Calculated properties

Crystal & Space group & Case & Method & Computed E_gap [eV] \\
\hline
CdI3 & C2 & - & M06-SX & 3.18 \\
LaVS4 & I41/a & - & evGW@r2SCAN & 2.51 \\
Ta3NbW2Ru2 & Pmm2 & - & HSE12s & 0.00 \\
Nb2Re2S7Te & Pm & +1.5% uniaxial strain along [010], other dimensions held & rev-vdW-DF2 & 0.42 \\